Calculated properties

Compound & Symmetry & Functional & ΔH_f [eV per atom] \\
\hline
F19 O5 V6 & P1 & r2SCAN+U+rVV10 & -2.7 \\
Co1 Rh1 Ti2 & Fm-3m & r²SCAN & -0.6 \\
Ba4PtO & C2/c & r2SCAN+rVV10 & -1.2 \\
Ca2Ni4GeP3 & P-4m2 & r²SCAN & -0.8 \\
Ba4PdSn & C2/c & r²SCAN & -0.5 \\
Ca1 Hf7 O15 & P1 & r²SCAN & -3.7 \\
Cl8 Li2 Mg3 & C2/m & r²SCAN & -2.1 \\
Cr3RuN & Pm-3m & r²SCAN & -0.2 \\
Ce1 Ga1 & Cmcm & r²SCAN & -0.6 \\
C8H28Cl8N4O2Sn & P-1 & r2SCAN+rVV10 & -0.6 \\
K3 Pb1 Pu3 Se8 & R-3m & r2SCAN+rVV10 & -1.5 \\
Al1 Ga2 In2 & P4/mbm & r²SCAN & 0.1 \\
La3 O2 Se2 & C2/m & r²SCAN & -3.0 \\
Mg2NiNb2O8 & C2/c & r2SCAN+U & -2.8 \\
Pt1 Si3 U2 & Pmm2 & r²SCAN & -0.7 \\
Ba3 In2 Sb4 & Pnnm & r2SCAN+rVV10 & -0.9 \\
NiIr7 & Fm-3m & r²SCAN & 0.0 \\
Ag1 In1 S2 & P3m1 & r2SCAN+rVV10 & -0.4 \\
Pt6Cu5In & P2/m & r²SCAN & -0.2 \\
Hf1 Nb2 Si2 & P4/mbm & r²SCAN & -0.8 \\
Sr2HoCu2GaO7 & Ima2 & r²SCAN & -2.4 \\
La1 O8 S2 Tl1 & R-3m & r²SCAN & -2.1 \\
Er4 O26 S4 Te4 & P-1 & r²SCAN & -2.1 \\
As1 La2 O2 P1 Pd2 & P4mm & r²SCAN & -2.1 \\